First-principles data

PBE+U predicts that Sr3ScCoO6 (space group R-3c) has a lattice parameter a of 9.707 Å and a cell parameter along the c axis of 10.83 Å.
PET-MAD-S 1.6+D3(BJ) (machine-learned potential) gives KHgSb (space group P63/mmc) a modulus of rigidity (Hill average) of 17.86 GPa, an E_VRH of 43.62 GPa, a C11 of 80.87 GPa, a C12 of 26.95 GPa, a C13 of 10.82 GPa and a C33 of 23.71 GPa.